Calculated properties

DFT-r2SCAN run on karrooite (MgTi2O5) in Cmcm finished: net moment = 0.0 μB per atom
r²SCAN+rVV10 run on zinc blende BiIn finished: net moment = 0.0 μB per atom
DFT-r2SCAN run on rhombohedral BaCeO3 finished: net moment = 0.0 μB per atom
DFT-HSE06 run on ordered Mg0.25Cd0.75O in Pm-3m finished: net moment = 0.0 μB per atom
r²SCAN+rVV10 run on La4Ru in I41/amd finished: net moment = 0.0 μB per atom
r²SCAN+rVV10 run on MgGe2O5 in P-1 finished: net moment = 0.0 μB per atom
DFT-r2SCAN run on Zr2CH in P3m1 finished: net moment = 0.2 μB per atom
DFT-r2SCAN run on MnCo2Ni8 in C2/m finished: net moment = 1.2 μB per atom
r²SCAN+rVV10 run on AlBi3S6 in Cmc21 finished: net moment = 0.0 μB per atom
DFT-r2SCAN run on DyReB4 in Pbam (remark: 4f moments left out) finished: net moment = 0.0 μB per atom
DFT-r2SCAN run on UCo6Ge6 in P6/mmm finished: net moment = 0.2 μB per atom
r²SCAN+rVV10 run on Cl2INY2 in C2/m finished: net moment = 0.0 μB per atom
r²SCAN+rVV10 run on HfN4Ti4 in Cm finished: net moment = 0.0 μB per atom
DFT-HSE06 run on GeMnO4Zn in R-3 finished: net moment = 0.0 μB per atom
DFT-r2SCAN run on Ag2AlGaTe4 in I-4 finished: net moment = 0.0 μB per atom
r²SCAN+rVV10 run on Al8In3Sb12V in P1 finished: net moment = 0.0 μB per atom
DFT-HSE06 run on GdNiO2 in C2/m finished: net moment = 0.0 μB per atom
DFT-r2SCAN run on N5OZr6 in C2/m finished: net moment = 0.0 μB per atom
r²SCAN+rVV10 run on Bi3Cl2O4Tl in Amm2 finished: net moment = 0.0 μB per atom
DFT-r2SCAN run on Ag7O28P8Tl in P1 (remark: the magnetic order is undecided) finished: net moment = 0.0 μB per atom
r²SCAN+rVV10 run on Sc5Sn3 in P63/mcm finished: net moment = 0.0 μB per atom
r²SCAN+rVV10 run on S3Sn2Tl2 in C2/c finished: net moment = 0.0 μB per atom
r²SCANh run on Ag8BiGa7S32Zn16 in I-42m finished: net moment = 0.0 μB per atom
DFT-r2SCAN run on β-Fe2O3 finished: net moment = 0.0 μB per atom [expt.: Fe2O3 (γ): saturation moment per atom = 0.48 μB (0 K)]